{"formula": "clean C54-TiSi₂(001) surface", "case": "reaction Hf(MeCp)2Me(OMe) → Hf(MeCp)2(OMe)* + Me* (Hf(MeCp)2Me(OMe) = methoxo(methyl)bis(methylcyclopentadienyl)hafnium), 1.57 nm² of surface per supercell", "xc": "RPBE//r2SCAN+rVV10", "remark": "r2SCAN+rVV10 missed its lab check on barriers; a lower, reacted state exists; the saddle may be that of another motion; the slab has a lower form", "Ea from the adsorbed state [eV]": 0.47}
{"formula": "bare W(110)", "case": "reaction C2F3O* + H2O → C2HF3O + OH* at a full inhibitor layer of CF3COOH (bound by CF3COOH → C2OF3* + O* + ½ H2; 3.4 per nm²), 1.48 nm² cell", "xc": "rev-vdW-DF2//r2SCAN+rVV10", "remark": "r2SCAN+rVV10 missed its lab check on layers' densities and losses", "Ea from the adsorbed state [eV]": 0.82, "energy of the transition state with respect to the separated reactants [eV]": 0.04, "reaction energy from the separated reactants to the adsorbed products [eV]": -0.54, "overall reaction energy, separated reactants to separated products [eV]": 0.65, "reaction energy between isolated reactants and isolated products, surface annealed [eV]": 0.54, "desorption energy of the gaseous by-product [eV]": 1.19}
{"formula": "clean Pt(111)", "case": "reaction C5H4N* + H2 → pyridine + H* at a full inhibitor layer of pyridine (bound by pyridine → C5H4N* + ½ H2; 4.2 per nm²), 1.67 nm² of surface per supercell", "xc": "RPBE//r2SCAN+rVV10", "remark": "r2SCAN+rVV10 missed its lab check on layers' densities and losses", "Ea from the adsorbed state [eV]": 0.71, "energy of the transition state with respect to the separated reactants [eV]": 0.79, "maximum activation energy from any minimum along the reaction path [eV]": 0.50, "reaction energy from the separated reactants to the adsorbed products [eV]": -0.19, "overall reaction energy, separated reactants to separated products [eV]": -0.83, "reaction energy between isolated reactants and isolated products, surface annealed [eV]": -0.93}
{"formula": "a-MoO₃ surface (4.1 OH nm⁻²) representing the native oxide of molybdenum", "case": "reaction O-H* + Ru(tmm)(CO)3 → O-Ru(CO)3(tmm·H)* (Ru(tmm)(CO)3 = tricarbonyl(trimethylenemethane)ruthenium) at a full inhibitor layer of butylphosphonic acid (bound by BuPO3H2 + OH* → PC4H10O3* + H2O; 3.4 per nm²), less one molecule per cell,, 1.46 nm² of surface per supercell", "xc": "HSE06-D3(BJ)//r2SCAN+rVV10", "remark": "not checked against measurements; a structure isn't fully relaxed; from a constrained structure, not a true saddle; one patch of a glass that a learned potential made; the reference layer relaxed to a lower form", "Ea from the adsorbed state [eV]": 1.65}
{"formula": "amorphous Al2O3 with 7.2 OH per nm²", "case": "reaction C8H17S* + H2 → OctSH + H* at a full inhibitor layer of 1-octanethiol (bound by OctSH + OH* → C8H17S* + H2O; 4.5 per nm²), 1.11 nm² cell", "xc": "optB88-vdW//r2SCAN+rVV10", "remark": "r2SCAN+rVV10 missed its lab check on layers' densities and losses; one patch of a glass that a learned potential made; the slab has a lower form", "Ea from the adsorbed state [eV]": 1.53, "energy of the transition state with respect to the separated reactants [eV]": 1.45, "reaction energy from the separated reactants to the adsorbed products [eV]": 0.76, "overall reaction energy, separated reactants to separated products [eV]": 2.07, "desorption energy of the gaseous by-product [eV]": 1.31}
{"formula": "methylated amorphous SiO2 (a model of SiOCH), with 2.8 Si-CH3 and 1.4 OH per nm², carrying the product of O-H* + MoCp2H2 → O-MoH2(C5H5)* + CpH", "case": "reaction MoH2(C5H5)* + H2 → MoH3(C5H5)* + H* (with that H on an atom that held the fragment), 1.45 nm² of surface per supercell", "xc": "optB88-vdW//r2SCAN+rVV10", "remark": "not checked against measurements; one patch of a glass that a learned potential made; the slab may have a lower form", "Ea from the adsorbed state [eV]": 1.53, "energy of the transition state with respect to the separated reactants [eV]": 1.29, "reaction energy from the separated reactants to the adsorbed products [eV]": 1.21}
{"formula": "bare TaN(100) (cubic, distorted)", "case": "reaction Hf(OiPr)4 → C12H27HfO4* + H* (by C-H scission, on the surface's metal atoms; Hf(OiPr)4 = tetraisopropoxohafnium), 1.54 nm² of surface per supercell", "xc": "optB88-vdW//r2SCAN+rVV10", "remark": "r2SCAN+rVV10 missed its lab check on barriers; a structure isn't fully relaxed; its electronic state is in doubt; the ideal slab's distortion is peculiar to this cell", "Ea from the adsorbed state [eV]": 1.22, "energy of the transition state with respect to the separated reactants [eV]": -3.28}
{"formula": "amorphous WO3 with 4.1 OH per nm² (a model of tungsten's native oxide), carrying the product of O-H* + Mo(cht)(CO)3 → O-Mo(CO)3(cht·H)*", "case": "reaction Mo(CO)3(cht·H)* + H2 → MoH(CO)3* + cht·H2, 1.46 nm² of surface per supercell", "xc": "rev-vdW-DF2//r2SCAN+rVV10", "remark": "not checked against measurements; a higher saddle may lie on the way; one patch of a glass that a learned potential made; the precursor's own reaction is doubtful", "Ea from the adsorbed state [eV]": 1.23, "energy of the transition state with respect to the separated reactants [eV]": 1.12}
{"formula": "amorphous HfO2 with 6.7 OH per nm²", "case": "reaction O-H* + SiH3Cl → O-SiH3* + HCl, 1.19 nm² cell", "xc": "optB88-vdW//r2SCAN+rVV10", "remark": "r2SCAN+rVV10 missed its lab check on barriers; a lower path may exist; one patch of a glass that a learned potential made; other bonds change too", "Ea from the adsorbed state [eV]": 0.84, "energy of the transition state with respect to the separated reactants [eV]": 0.27}
{"formula": "H/Ge(100)-(2×1) at one H per dimer atom", "case": "reaction Ru(tmm)(CO)3 → Ru(tmm)(CO)2* + CO (Ru(tmm)(CO)3 = tricarbonyl(trimethylenemethane)ruthenium), 1.28 nm² of surface per supercell", "xc": "r2SCAN+rVV10", "remark": "this method missed its lab check on barriers", "Ea from the adsorbed state [eV]": 1.65, "energy of the transition state with respect to the separated reactants [eV]": 1.22}
{"formula": "clean Co(0001)", "case": "reaction MoCl5 → MoCl4* + Cl* at a full inhibitor layer of butanal (bound by butanal → C4H7O* + ½ H2; 6.1 per nm²), 1.47 nm² of surface per supercell", "xc": "optB88-vdW//r2SCAN+rVV10", "remark": "not checked against measurements; an unconfirmed saddle; the adsorbed precursor is ionized, so this holds only at about one per cell; the inhibitors move aside, over an unknown barrier", "Ea from the adsorbed state [eV]": 2.28}
{"formula": "clean Mo(110)", "case": "reaction MoF6 → MoF5* + F* at a full inhibitor layer of butylphosphonic acid (bound by BuPO3H2 → PC4H10O3* + ½ H2; 5.9 per nm²), 1.54 nm² of surface per supercell", "xc": "optB88-vdW//r2SCAN+rVV10", "remark": "not checked against measurements; a structure isn't fully relaxed; from a constrained structure, not a true saddle; its electronic state is in doubt; the adsorbed precursor is ionized, so this holds only at about one per cell; the inhibitors move aside, over an unknown barrier", "Ea from the adsorbed state [eV]": 6.41}
{"formula": "β-Si3N4(0001) with 6.0 OH and 6.0 NH per nm², carrying the product of O-H* + Mo(PhEt)2 → O-Mo(PhEt)(PhEt·H)*", "case": "reaction Mo(PhEt)(PhEt·H)* + H2 → MoH(PhEt)(PhEt·H)* + H* (with that H on an atom that held the fragment), 1.50 nm² of surface per supercell", "xc": "optB88-vdW//r2SCAN+rVV10", "remark": "not checked against measurements; a lower path may exist; the reference surface relaxed to a lower form; the slab has a lower form; the surface rearranged as it relaxed", "Ea from the adsorbed state [eV]": 0.89, "energy of the transition state with respect to the separated reactants [eV]": 0.79}
{"formula": "bare Cu(111)", "case": "reaction Ru(C6H6)(chd) → C12H13Ru* + H* (by C-H scission; Ru(C6H6)(chd) = (benzene)(1,3-cyclohexadiene)ruthenium), 0.88 nm² cell", "xc": "optB88-vdW//r2SCAN+rVV10", "remark": "r2SCAN+rVV10 missed its lab check on barriers", "Ea from the adsorbed state [eV]": 1.04, "energy of the transition state with respect to the separated reactants [eV]": 0.23}
{"formula": "Cl/Si(100)-(2×1) at one Cl per dimer atom", "case": "reaction Cl* + Hf(NEtMe)4 → NEtMe* + HfCl(NEtMe)3 (Hf(NEtMe)4 = tetrakis(ethylmethylamido)hafnium), 1.18 nm² of surface per supercell", "xc": "rev-vdW-DF2//r2SCAN+rVV10", "remark": "r2SCAN+rVV10 missed its lab check on barriers; a lower path may exist; an electron probably moves on adsorption; crowded by its periodic images", "Ea from the adsorbed state [eV]": 1.34}
{"formula": "wz-CoO(0001) with 5.7 bridging OH nm⁻², as a model of the native oxide on cobalt", "case": "reaction RuCpEt(CO)2 → Ru(C5H5)Et(CO)* + CO (RuCpEt(CO)2 = dicarbonyl(cyclopentadienyl)(ethyl)ruthenium), 1.40 nm² of surface per supercell", "xc": "optB88-vdW//r2SCAN+rVV10", "remark": "r2SCAN+rVV10 missed its lab check on barriers; a higher saddle may lie on the way; this method nearly closes the oxide's gap", "Ea from the adsorbed state [eV]": 1.47, "energy of the transition state with respect to the separated reactants [eV]": 0.67}
{"formula": "clean (100)-oriented TiN surface", "case": "reaction C4H7O2* → C3H7* + CO2 at a full inhibitor layer of butanoic acid (bound by nPrCOOH → C4H7O2* + ½ H2; 5.6 per nm²), 1.78 nm² of surface per supercell", "xc": "RPBE//r2SCAN+rVV10", "remark": "r2SCAN+rVV10 missed its lab check on layers' densities and losses; a higher saddle may lie on the way", "ΔE‡ [eV]": 3.52}
{"formula": "clean Rh(111)", "case": "reaction Ru(EtCp)2 → C14H17Ru* + H* (by C-H scission; Ru(EtCp)2 = bis(ethylcyclopentadienyl)ruthenium), 0.99 nm² of surface per supercell", "xc": "r2SCAN+rVV10", "remark": "this method missed its lab check on barriers; a higher saddle may lie on the way; crowded by its periodic images; r2SCAN+rVV10's magnetism here may be an artefact; the adsorbed molecule has a nearly broken bond", "Ea from the adsorbed state [eV]": 0.78}
{"formula": "product state of O-H* + Ru(dmpd)2 → O-Ru(dmpd)* + Hdmpd on amorphous Ta₂O₅ with 4.7 OH per nm²", "case": "reaction Ru(dmpd)* + H2 → RuH(dmpd)* + H* (with that H on an atom that held the fragment), 1.27 nm² of surface per supercell", "xc": "HSE06-D3(BJ)//r2SCAN+rVV10", "remark": "not checked against measurements; a lower path may exist; an unconfirmed saddle; one patch of a glass that a learned potential made; the adsorbed and transition states count from slightly different forms of the surface; the precursor's own reaction is doubtful; the slab has a lower form", "Ea from the adsorbed state [eV]": 1.05}
{"formula": "bare W-terminated (0001) WC", "case": "reaction Hf(NEtMe)4 → C12H31HfN4* + H* (by C-H scission; Hf(NEtMe)4 = tetrakis(ethylmethylamido)hafnium), 0.88 nm² of surface per supercell", "xc": "optB88-vdW//r2SCAN+rVV10", "remark": "r2SCAN+rVV10 missed its lab check on barriers; a lower, reacted state exists; crowded by its periodic images", "Ea from the adsorbed state [eV]": 0.50}
{"formula": "bare Ru(0001)", "case": "reaction C5H7N2* + H2 → IMe + H* at a full inhibitor layer of 1,3-dimethylimidazol-2-ylidene (bound by IMe → C5H7N2* + ½ H2; 3.8 per nm²), 1.57 nm² cell", "xc": "optB88-vdW//r2SCAN+rVV10", "remark": "r2SCAN+rVV10 missed its lab check on layers' densities and losses; a barrierless path may exist; the saddle may be that of another motion", "Ea from the adsorbed state [eV]": 0.54, "energy of the transition state with respect to the separated reactants [eV]": 0.45, "maximum activation energy from any minimum along the reaction path [eV]": 0.60}
{"formula": "4H-SiC(0001):H (one Si–H bond per topmost Si)", "case": "reaction Si-H* + HfCp(NMe2)3 → Si-NMe2* + HfH(C5H5)(NMe2)2 (HfCp(NMe2)3 = (cyclopentadienyl)tris(dimethylamido)hafnium), 0.98 nm² of surface per supercell", "xc": "ωB97M-V//r2SCAN+rVV10", "remark": "r2SCAN+rVV10 missed its lab check on barriers; on the hexagonally stacked one of this polytype's two terraces", "Ea from the adsorbed state [eV]": 2.68, "energy of the transition state with respect to the separated reactants [eV]": 1.90}
{"formula": "non-crystalline InGaZnO₄ with 6.9 surface OH groups per square nanometer", "case": "reaction Hf(MeCp)2Me(OMe) → Hf(MeCp)2(OMe)* + Me* (with one of the surface's OH pulled off it and onto the Hf in the product's settled form, so that the unit has no bond to the surface; Hf(MeCp)2Me(OMe) = methoxo(methyl)bis(methylcyclopentadienyl)hafnium), 1.16 nm² of surface per supercell", "xc": "ωB97M-V//r2SCAN+rVV10", "remark": "r2SCAN+rVV10 missed its lab check on barriers; one patch of a glass that a learned potential made; the slab has a lower form", "Ea from the adsorbed state [eV]": 0.59, "energy of the transition state with respect to the separated reactants [eV]": -1.10}
{"formula": "amorphous Si₂N₂O (1.7 NH₂/nm², 3.4 OH/nm², 3.4 NH/nm²)", "case": "reaction O-H* + Ru(dmbd)(CO)3 → O-Ru(CO)3(dmbd·H)* (Ru(dmbd)(CO)3 = tricarbonyl(2,3-dimethylbutadiene)ruthenium), 1.18 nm² of surface per supercell", "xc": "r2SCAN+rVV10", "remark": "this method missed its lab check on barriers; its edge-sharing tetrahedra may be unusually reactive; one patch of a glass that a learned potential made; the slab has a lower form", "Ea from the adsorbed state [eV]": 2.21, "energy of the transition state with respect to the separated reactants [eV]": 1.37}